{"formula": "Li4Ba4Bi3Sb", "sg": "I4mm, #107", "xc": "GGA-PBEsol", "energy of mixing from LiBaBi and LiBaSb in the P4/nmm structure [meV/atom]": 0.970}